r²SCAN+rVV10 gives a top Hf atom (originally bonded to 6 F) carrying 1 I (the surface has 1 F fewer) on amorphous HfOF2 (1.39 nm² surface cell) (remark: one site of one small amorphous model) a Bader charge on Hf of 2.73 e, a Δz(Hf), outward positive of 0.05 Å, a length of the shortest bond between Hf and a surface atom of 2.01 Å and a number of surface atoms still bonded to the Hf atom of 5.